Computed values

| formula | case | method | remark | intrinsic-atomic-orbital (IAO) charge of Si (ground state) [e] |
|---|---|---|---|---|
| (111)Si/SiO2 structure | Si atom (bonded to 3 O at 1.62 to 1.64 Å and 1 Si at 2.45 Å; 1.3 Å from the defect's centre; 6.1 Å into the amorphous SiO2 from the interface) at an O vacancy (charge 0; 5.6 Å into the amorphous SiO2 from the interface) in a stack | DFT-HSE06 | one small model of the interface | 1.35 |